[rev-vdW-DF2] BiSn2Sb3Te8 in Cm: V/N = 33.0 Å³/atom
[PET-OMat-S (machine-learned potential)] WNbSi2 in R-3m: bulk modulus B0 = 161 GPa